Q: What does transition-state theory on r2SCAN+rVV10 give for the reaction [C2H3O2]* + HfCp2Me2 → Me* + [C2H3O2]Hf(C5H5)2Me (HfCp2Me2 = bis(cyclopentadienyl)dimethylhafnium) at a full inhibitor layer of acetic acid (bound by AcOH + NH2* → C2H3O2* + NH3; 4.3 per nm²), less one molecule per cell, on amorphous Si₃N₄ with 4.3 NH₂ and 4.3 NH per 100 Å² of surface (in-plane cell area 1.16 nm², pressure of the gas 10 Pa) (remark: not checked against measurements; its edge-sharing tetrahedra may be unusually reactive; one patch of a glass that a learned potential made; the slab has a lower form; with estimated vibrations)?
A: The lg(A/s⁻¹) for the forward reaction of the adsorbed reactant, T = 250 °C is 10.6 and the lg(k/s⁻¹) for the reaction starting from the adsorbed state, 250 °C is -10.5.

Task: estimate the transition-state theory on r2SCAN+rVV10 result for the reaction Mo(MeCp)(CO)2(NO) → Mo(MeCp)(CO)(NO)* + CO* (Mo(MeCp)(CO)2(NO) = dicarbonyl(methylcyclopentadienyl)(nitrosyl)molybdenum) on bare W(110) slab (in-plane cell area 1.13 nm², pressure of the gas 10 Pa) (remark: this method missed its lab check on sticking probabilities; the adsorbed molecule has a nearly broken bond; with estimated vibrations).
Answer: lg(A/s⁻¹) for the forward reaction of the adsorbed reactant, T = 250 °C 12.7 and lg(k/s⁻¹) for the reaction starting from the adsorbed state, 250 °C 7.8